1. orthorhombic HfPtO4 (Cmmm): r2SCAN theoretical density 10.30 g/cm³, ΔE vs. competing phases 54 meV/atom, E_coh per atom 6.06 eV atom⁻¹
2. tetragonal ZnO (P4/nmm): r2SCAN+rVV10 energy separation to the next conduction band at the CBM 3.60 eV, minimum energy spacing between the highest and second-highest valence bands near the band edge 0.92 eV, m_h* along the lightest direction 0.34 mₑ, maximum eigenvalue of the hole effective-mass tensor 2.84 mₑ, absolute VBM offset between spin channels 0.00 eV, energy separation between the highest and second-highest valence bands at the VBM k-point 1.14 eV; vs experiment: ZnO (wurtzite, P63mc): hole mass = 0.59 m_e
3. ZrTe (P-6m2): r2SCAN+rVV10 magnetic moment 0.00 μB per atom
4. Na3TaO4 (P2/c): r2SCAN+rVV10 B_0 84 GPa
5. tetragonal WTiN2 (P4/mmm): r2SCAN, from the optical spectrum ħω_p (Drude) 8.89 eV
6. Ga5As5H5I2BrCl2 (Pmn21): r2SCAN with independent particles and HSE06's gap, at long wavelengths Δn(ω→0) in the IPA 0.193, index of refraction n(λ → ∞) at the independent-particle level 2.33
7. Li2Ba6AgRe3N12 (P21/m), gap: HSE06: Meep, on r2SCAN with the gap of HSE06 mask ΔBF between two pitches 10.7 nm, contrast for dense lines and spaces on the mask 100 %
8. trigonal ScTbSe2 (P-3m1): r2SCAN shear modulus of elasticity 48 GPa, Young's modulus 120 GPa